DFT results

## BiIn, (100) film, thickness ≈ 12 Å, P substituted for the outermost Bi
DFT (LDA) results
work function: 4.5 eV

## 4H-Ag [P63/mmc], (0001) surface, 4.7 Å film
PW91 results
remark: doubtful
density of states within about 0.2 eV of the Fermi level: 0.289 states/eV per atom

## Zn3Cd2MgO6 [C2, no. 5]
DFT-PBE results
longitudinal speed of sound in a polycrystal: 5.307 km/s
transverse speed of sound in a polycrystal: 2.405 km/s
elastic Debye temperature: 337.8 K

## anti-K2NiF4-type Ca4As2O (100), 9.0 Å thick film
hybrid DFT (HSE06) results
theoretical smallest direct gap: 1.134 eV

## rutile RhO2 (100), 4.5 Å thick film
DFT-PBEsol results
density of states within about 0.2 eV of the Fermi level: 1.053 states/eV per atom

## SnHfO4 (110) [I4_1md, no. 109], 9.6 Å thick film
DFT-PBE results
remark: doubtful: it includes the strain energy of another functional's geometry
surface energy: 1.2 J/m2

## NbAsP (100) [C2/m, no. 12], 15.8 Å thick film
DFT-PBEsol results
surface energy: 2.4 J/m2

## chalcopyrite GaCuSe2 (110) [I-42d, no. 122], 5.9 Å thick film
PBE+D3(BJ) results
theoretical smallest direct gap: 0.972 eV
experimental value: bulk GaCuSe2 (chalcopyrite, I-42d): band gap 1.67 eV

## WTaSi4 (100) [C2/m, no. 12], 8.0 Å thick film
MACE-MPA-0 (machine-learned potential) results
surface energy: 2.0 J/m2

## NbGaO4 (100) [I-4m2, no. 119], 5.7 Å thick film
DFT (r2SCAN) results
ionization energy: 6.7 eV

## M-NbYO4 (010), 5.5 Å thick film
DFT-PBE results
electron affinity: 3.0 eV

## ordered Ta0.5Nb0.5N (100) [Imm2, no. 44], 4.4 Å thick film
DFT-PBE results
work function: 4.0 eV

## GaBaLiP2 [I-4m2, no. 119]
PBE+D3 results
mean electron effective mass: 0.27 m_e

## Pt3W (100) [I4/mmm, no. 139], 7.8 Å thick film
PET-OMAD-S (machine-learned potential) results
surface energy: 2.5 J/m2

## NaKTe (001) [Pnma, no. 62], 13.9 Å thick film
DFT (r2SCAN) results
electron affinity: 1.2 eV

## ZnMgAsCl [P3m1, no. 156]
hybrid DFT (HSE06) results
theoretical band gap: 0.5 eV

## ThReB4 [Cmmm], Mn substituting for Re, 1 in 4
DFT (r2SCAN) results
remark: doubtful: a missing or small moment may come from starting with too little spin, or none
substitution energy: 0.3 eV

## ZrCrO3 [Pnma, no. 62]
LAK results
remark: not the ground state
largest spin moment on one atom: 3.669 μB

## Ni2MnIn [Fm-3m], (110) surface, 6.4 Å film
DFT-PBEsol results
work function: 4.4 eV

## Ni3Co3FeMn [P4mm, no. 99], Ir_Co (next to 4 Co, 4 Mn and 4 Ni), 8.33% Ir doping
DFT-PBE results
density of states within about 0.4 eV of the Fermi level: 1.098 states/eV per atom
spin polarisation near the Fermi level: -10.55 %
net spin moment of the cell: 43.89 μB
largest spin moment on one atom: 2.663 μB

## YNaO2 (11-20) [R-3m, no. 166], 6.8 Å thick film
DFT-PBE results
electron affinity: 1.6 eV

## Mg3ZnO4 [Pmmm]
DFT-PBE results
remark: doubtful: it includes the strain energy of another functional's geometry
formation energy: -2.3 eV/atom

## AsPTe3, sheet
DFT (LDA) results
electron affinity: 4.1 eV

## SnSi3S4Se4, sheet
HSE06@PBE results
remark: doubtful
electron affinity: 5.6 eV

## ordered MgSn0.75Si0.25N2 [P3m1, no. 156]
PET-OMAD-S+D3(BJ) (machine-learned potential) results
formation energy: -0.6 eV/atom

## Cd6Te5Se [P31m]
Stillinger-Weber (force field) results
volume: 33 Å³/atom

## AlGaInAs3 (11-20) [P3m1, no. 156], 4.1 Å thick film
PET-OMat-S (machine-learned potential) results
surface energy: 0.4 J/m2

## GeSi2N4 [P2_1/m, no. 11], Al_Ge, 1 of 4 replaced
revPBE+D3 results
remark: doubtful: it includes the strain energy of another functional's geometry
substitution energy: -1.7 eV

## CoNiAl2 [Pmm2]
PET-OMat-S (machine-learned potential) results
remark: without LO-TO splitting
highest zone-center phonon frequency: 363 cm-1

## Al4WTi [Amm2, no. 38]
EAM (force field) results
shear modulus (Hill average): 22.56 GPa
Young's modulus (Hill average): 61.25 GPa

## ZnMnS2, (110) film, t_film ≈ 7 Å, surface ∥ parent {100}_cubic, outermost Mn → Sn
DFT (LDA) results
remark: doubtful
spin polarisation near the Fermi level: 8.64 %

## Na2Bi2S3Te [Cm]
DFT-PBE results
transverse speed of sound in a polycrystal: 1.903 km/s
elastic Debye temperature: 210.5 K